Computed values

* RbCo3O6, (010) film, about 13 Å thick (on the ordered crystal's own axes), with Ir for the outermost Co: r2SCAN maximum local spin moment 0.797 Bohr magnetons
* FeAlF₆ in P-31c, No. 163: r2SCAN maximum local spin moment 4.207 Bohr magnetons
* Ca₂LaRuO₆ in R-3, No. 148: mBEEF maximum local spin moment 2.109 Bohr magnetons
* ZnVO₃ in Cmcm, No. 63, (010) slab, 15.2 Å thick film: PBEsol maximum local spin moment 0.773 Bohr magnetons